Calculated properties

Calculations on aqueous [MoO2(H2PO4)(OH)(H2O)2] (distorted octahedral, singlet, ligand bound by 1 phosphoryl O, protonated at phosphoryl O ×2; ligand, in any protonation state: phosphate) with B3LYP-D4/C-PCM with no outer waters yield a bond length from Mo to the ligand's phosphoryl O of 2.023 Å, a bond length from Mo to oxo of 1.699 Å, a bond length from Mo to hydroxide of 1.902 Å, a shortest bond length from Mo to water of 2.346 Å and a longest bond length from Mo to water of 2.358 Å.